[HSE06] C2HfNb in #166, +2% biaxial strain parallel to (11-20) (remark: doubtful: the average over energy may be far from the value at the Fermi level itself, and can even change the other way): density of states N(E) averaged over approximately EF ± 0.2 eV = 0.282 states/eV per atom
[HSE06] GaNiRuZr in #216: density of states N(E) averaged over approximately EF ± 0.2 eV = 0.590 states/eV per atom, Fermi velocity averaged over the Fermi surface = 4.462 10⁵ m/s, C11 = 148.6 GPa, C12 = 204.8 GPa, C44 = 82.32 GPa